Calculated properties

Compound, Space group, System, Method, Remark, Isotropic ¹⁷⁵Lu hyperfine coupling a [MHz], Axial ¹⁷⁵Lu hyperfine coupling b (A∥ = a + 2b) [MHz]
monoclinic HfO2, P21/c, "Lu on Hf's site, charge +1, spin 1, about C1 symmetry, nucleus: Lu with 7 O at 2.15 to 2.35 Å, part of the defect, 2.35 Å from the atom with the most spin", r2SCAN on HSE06 geometries, "a lower, rearranged state exists; the isotropic part lacks core polarization", -9.93, 5.07